{"compound": "Ir₃RhSr₂", "space_group": "R-3m", "method": "DFT-r2SCAN", "formation energy from the elements [eV/atom]": -0.32}